DFT results

| formula | symmetry | system | method | remark | DOS within ~0.2 eV of EF [states/eV per atom] |
|---|---|---|---|---|---|
| FeZn2 (001) | Cmcm | film 4.2 angstroms in thickness | r2SCAN+rVV10 | doubtful | 0.593 |